Simulation summary

1. Li5SbO (F-43m, no. 216): DFT (PBEsol) lowest optical phonon frequency at Γ (imaginary shown as negative) -72.50 cm-1
2. PbSnO2 (P4/nmm), +1.6% biaxial strain in the (001) plane: PET-OMAD-S+D3(BJ) (machine-learned potential) lowest optical phonon frequency at Γ (imaginary shown as negative) 42.34 cm-1
3. GaAlP2 (R3m, no. 160), (0001) biaxial strain, ε = +2.4%: DFT (PBEsol) lowest optical phonon frequency at Γ (imaginary shown as negative) 90.28 cm-1
4. SiGe3N4O2 (P1, no. 1): DFT (PBE) lowest optical phonon frequency at Γ (imaginary shown as negative) 147.1 cm-1
5. Ir3NiSi4 (Pm, no. 6): SevenNet-0 (machine-learned potential) lowest optical phonon frequency at Γ (imaginary shown as negative) 70.45 cm-1
6. Bi2O3 (R-3c, no. 167), using the Tl2O3 cell parameters: DFT (PBE) lowest optical phonon frequency at Γ (imaginary shown as negative) -55.15 cm-1
7. CsO3Br (R3m, no. 160): PET-OMAD-S (machine-learned potential) lowest optical phonon frequency at Γ (imaginary shown as negative) 67.59 cm-1
8. YSc4N5 (I4/mmm, no. 139): DFT (PBEsol) lowest optical phonon frequency at Γ (imaginary shown as negative) 92.17 cm-1
9. AlInN2 (R-3m, no. 166): DFT-LDA lowest optical phonon frequency at Γ (imaginary shown as negative) 187.9 cm-1
10. cubic BaSnO3 (Pm-3m): DFT (PBE) lowest optical phonon frequency at Γ (imaginary shown as negative) 119.3 cm-1
11. antiperovskite Ti3AlN, uniaxially strained by +2% along [110]: SevenNet-l3i5 (machine-learned potential) lowest optical phonon frequency at Γ (imaginary shown as negative) 156.4 cm-1
12. Cd4TeSe3 (P-43m, no. 215), using the Hg4TeSe3 cell parameters: PBEsol+D3 lowest optical phonon frequency at Γ (imaginary shown as negative) 29.56 cm-1
13. C, sheet, uniaxial strain ε_yy = +1.2%, y in-plane and ⊥ shortest lattice vector: LCBOP (force field) lowest optical phonon frequency at Γ (imaginary shown as negative) 823.7 cm-1
14. Al2SeS (P-6m2), on the lattice of Ga2SeS: PET-OMAD-S+D3(BJ) (machine-learned potential) lowest optical phonon frequency at Γ (imaginary shown as negative) 37.12 cm-1
15. Pb2Pd3As (R-3m, no. 166): PET-MAD-S 1.6 (machine-learned potential) lowest optical phonon frequency at Γ (imaginary shown as negative) 27.39 cm-1
16. R8 Si: GFN1-xTB (tight binding) lowest optical phonon frequency at Γ (imaginary shown as negative) 127.8 cm-1
17. HfTiN2 (P3m1): MACE-MPA-0 (machine-learned potential) lowest optical phonon frequency at Γ (imaginary shown as negative) 66.34 cm-1
18. B20 RuSi: PET-OMat-S (machine-learned potential) lowest optical phonon frequency at Γ (imaginary shown as negative) 131.5 cm-1
19. SrCuP (P6_3/mmc, no. 194): MACE-MPA-0 (machine-learned potential) lowest optical phonon frequency at Γ (imaginary shown as negative) 86.27 cm-1
20. SbGa2PAs2 (Imm2, no. 44): DFT (PBE) lowest optical phonon frequency at Γ (imaginary shown as negative) 42.15 cm-1
21. MgS (P6_3mc, no. 186): DFT (PBE) lowest optical phonon frequency at Γ (imaginary shown as negative) 35.52 cm-1, mean electronic dielectric constant ε_∞ 4.039, isotropically averaged refractive index n(λ → ∞) 2.010, optical anisotropy Δn (n_e − n_o) 0.006; vs lab value: MgS (Fm-3m): refractive index 2.268 (at 589 nm, 298 K); MgS (rock-salt, Fm-3m): electronic permittivity 5.11
22. Rb2Se (P6_3/mmc, no. 194), at 0.5 GPa: DFT (PBE) lowest optical phonon frequency at Γ (imaginary shown as negative) 24.80 cm-1
23. Ga3PAs2 (P3m1, no. 156), (0001) biaxial strain, ε = +0.5%: DFT (PBE) lowest optical phonon frequency at Γ (imaginary shown as negative) 56.39 cm-1
24. InGa2N3 (Imm2, no. 44): MACE-MPA-0+D3(BJ) (machine-learned potential) lowest optical phonon frequency at Γ (imaginary shown as negative) 116.6 cm-1